Relaxed structures from a DFT study of an ordered monolayer of the phosphonic acid C8H19O3P (R-PO(OH)2 → RPO3H* + H*, R = octyl, H* on a surface anion) on bare rutile GeO2(110)

They can include metastable forms, forms that only their symmetry keeps from distorting, and reference structures, such as a clean host or a free molecule. Many lattices were held, and may come from another functional. Learned potentials proposed many of the starting structures, and made any amorphous part.

A slab (8 C, 16 Ge, 19 H, 35 O and 1 P atoms), relaxed in rev-vdW-DF2 with the first 24 atoms held:
79
Lattice="-5.9684 3.3609 0 -4.6508 -3.3609 0 0 0 48" pbc="T T F"
O -6.474 -0.84 1
O -4.149 0.84 1
Ge -5.311 0 2.066
Ge -2.986 1.681 2.066
O -4.167 -1.585 2.162
O -8.781 -0.097 2.163
O -1.841 0.096 2.162
O -6.456 1.584 2.163
Ge -2.327 -1.681 2.459
Ge -0.002 0 2.459
O -6.474 -0.841 3.44
O -4.149 0.84 3.44
O -2.328 -1.681 4.256
O -0.002 0 4.256
Ge -6.475 -0.841 5.282
Ge -4.149 0.84 5.282
O -4.598 -0.989 5.391
O -8.351 -0.693 5.39
O -2.272 0.692 5.391
O -6.026 0.988 5.39
Ge -3.49 -2.521 5.512
Ge -1.165 -0.841 5.512
O -2.328 -1.681 6.677
O -0.002 -0.001 6.677
O -6.486 -0.822 7.304
O -4.156 0.848 7.309
Ge -7.638 -1.672 8.523
Ge -5.32 0.004 8.531
Ge -4.662 -3.35 8.638
Ge -2.334 -1.671 8.612
O -4.205 -1.538 8.558
O -8.763 -0.131 8.599
O -1.873 0.144 8.554
O -6.429 1.553 8.593
O -6.473 -0.857 9.786
O -4.134 0.834 9.778
O -2.365 -1.629 10.488
O -4.699 -3.31 10.551
O -6.056 1.013 11.614
Ge -3.48 -2.488 11.736
Ge -6.49 -0.807 11.744
O -8.357 -0.68 11.722
Ge -4.175 0.875 11.682
O -4.612 -0.956 11.756
Ge -1.227 -0.835 11.775
O -2.301 0.735 11.835
O -2.36 -1.688 12.97
O -5.963 3.338 13.026
H -5.438 2.631 13.499
O -6.358 -0.709 13.685
O -4.453 1.039 13.656
H -3.309 -1.327 14.135
P -5.144 -0.12 14.451
O -4.045 -1.169 14.851
H -7.086 1.95 15.074
H -5.65 2.648 15.849
C -5.78 0.485 16.018
C -6.433 1.874 15.959
H -6.516 -0.274 16.336
H -2.347 0.489 16.376
H -4.953 0.464 16.747
H -8.133 1.463 17.221
C -7.267 2.152 17.212
C -1.8 0.232 17.305
H -5.584 -2.442 17.351
H -8.38 -1.165 17.742
H -6.673 1.914 18.116
H -3.565 -0.244 18.457
C -2.703 0.449 18.521
C -7.869 -1.481 18.675
H -7.011 -0.79 18.796
H -9.897 0.43 19.077
H -2.157 0.16 19.44
H -5.02 1.348 19.742
C -4.176 2.054 19.855
C -9.359 0.12 19.989
H -8.536 0.837 20.144
H -10.054 0.218 20.838
H -3.659 1.76 20.787

A slab (8 C, 16 Ge, 19 H, 35 O and 1 P atoms), relaxed in rev-vdW-DF2 with the first 24 atoms held:
79
Lattice="4.6508 3.3609 0 -3.643 5.0413 0 0 0 48" pbc="T T F"
O 0.502 4.201 1
O 2.828 5.882 1
Ge -0.661 3.361 2.066
Ge 1.665 5.041 2.066
O 0.484 1.776 2.162
O 2.809 3.457 2.162
O -1.805 4.944 2.163
O 0.52 6.625 2.163
Ge 2.324 1.68 2.459
Ge 4.649 3.361 2.459
O 0.502 4.2 3.44
O 2.827 5.881 3.44
O 2.323 1.68 4.256
O 4.649 3.361 4.256
Ge 0.501 4.2 5.282
Ge 2.827 5.881 5.282
O 0.053 2.372 5.391
O 2.378 4.053 5.391
O -1.375 4.349 5.39
O 0.95 6.029 5.39
Ge 1.161 0.84 5.512
Ge 3.486 2.52 5.512
O 2.323 1.68 6.677
O 4.649 3.36 6.677
O -1.837 2.544 7.303
O 0.486 4.217 7.307
Ge -0.667 3.374 8.531
O 2.778 3.515 8.536
Ge 1.655 5.049 8.517
Ge 2.312 1.7 8.612
O 0.438 1.824 8.556
Ge 4.635 3.373 8.644
O -1.789 4.916 8.612
O 0.543 6.598 8.599
O 0.526 4.188 9.792
O 2.821 5.867 9.766
O 2.271 1.783 10.472
O 4.587 3.414 10.576
O -1.391 4.394 11.578
Ge 1.177 0.905 11.731
Ge 2.781 5.948 11.656
O 0.925 6.061 11.727
O -0.017 2.395 11.787
Ge 3.404 2.544 11.8
Ge 0.477 4.234 11.751
O 2.36 4.139 11.868
O 2.283 1.69 12.945
O -3.614 5.026 13.089
H -3.069 4.268 13.481
O -1.945 2.988 13.681
O 0.35 4.18 13.678
H -0.064 1.208 14.326
P -0.646 3.318 14.484
O -0.04 1.95 15
H -1.122 6.189 15.099
H 0.419 5.812 15.863
C -1.025 4.209 16.004
C -0.675 5.704 15.981
H -2.104 4.059 16.196
H 2.262 3.322 16.376
H -0.492 3.686 16.816
H 3.836 3.06 17.131
C 2.752 2.863 17.256
C -1.149 6.399 17.255
H 1.407 1.184 17.374
H 1.969 5.513 17.722
H -0.665 5.941 18.14
H -1.086 1.893 18.442
C 2.26 3.533 18.54
C 2.486 5.043 18.582
H 1.179 3.322 18.669
H -2.953 4.339 19.079
H 2.761 3.065 19.41
H -1.354 4.09 19.816
C -2.425 3.844 19.911
C 2.007 5.693 19.881
H 0.932 5.47 20.022
H 2.529 5.223 20.734
H -2.787 4.29 20.85

A slab (8 C, 16 Ge, 19 H, 35 O and 1 P atoms), relaxed in rev-vdW-DF2 with the first 24 atoms held:
79
Lattice="-5.9684 3.3609 0 -4.6508 -3.3609 0 0 0 48" pbc="T T F"
O -6.474 -0.84 1
O -4.149 0.84 1
Ge -5.311 0 2.066
Ge -2.986 1.681 2.066
O -4.167 -1.585 2.162
O -8.781 -0.097 2.163
O -1.841 0.096 2.162
O -6.456 1.584 2.163
Ge -2.327 -1.681 2.459
Ge -0.002 0 2.459
O -6.474 -0.841 3.44
O -4.149 0.84 3.44
O -2.328 -1.681 4.256
O -0.002 0 4.256
Ge -6.475 -0.841 5.282
Ge -4.149 0.84 5.282
O -4.598 -0.989 5.391
O -8.351 -0.693 5.39
O -2.272 0.692 5.391
O -6.026 0.988 5.39
Ge -3.49 -2.521 5.512
Ge -1.165 -0.841 5.512
O -2.328 -1.681 6.677
O -0.002 -0.001 6.677
O -6.481 -0.829 7.309
O -4.164 0.86 7.302
Ge -5.313 0.011 8.531
O -1.878 0.142 8.549
Ge -2.995 1.684 8.522
Ge -4.662 -3.35 8.611
Ge -2.337 -1.667 8.637
O -4.2 -1.532 8.553
O -8.756 -0.124 8.602
O -6.436 1.549 8.596
O -6.471 -0.86 9.777
O -4.132 0.832 9.785
O -4.699 -3.298 10.486
O -2.365 -1.615 10.551
O -6.041 1.029 11.605
Ge -3.529 -2.515 11.734
Ge -6.501 -0.803 11.676
O -8.365 -0.679 11.711
Ge -4.181 0.873 11.747
O -4.624 -0.957 11.764
Ge -1.153 -0.776 11.774
O -2.311 0.736 11.844
O -4.639 -3.331 12.965
O -8.272 1.659 13.028
H -7.763 0.922 13.474
O -6.578 -0.487 13.632
O -4.33 0.789 13.706
H -4.696 -2.32 14.133
P -5.27 -0.195 14.446
O -4.608 -1.563 14.838
H -6.918 2.118 15.117
C -5.769 0.49 16.027
C -6.324 1.921 16.025
H -5.489 2.643 15.998
H -6.534 -0.223 16.386
H -2.329 0.48 16.432
H -4.909 0.391 16.711
H -8.065 1.456 17.208
C -7.211 2.16 17.25
H -5.579 -2.427 17.408
C -1.777 0.226 17.359
H -8.382 -1.204 17.809
H -6.651 1.906 18.171
H -3.538 -0.283 18.512
C -2.683 0.42 18.577
C -7.86 -1.515 18.737
H -7.005 -0.82 18.849
H -9.87 0.404 19.159
H -2.13 0.133 19.493
H -5.005 1.318 19.817
C -4.156 2.019 19.926
C -9.33 0.087 20.068
H -8.502 0.799 20.222
H -10.02 0.186 20.92
H -3.633 1.719 20.852
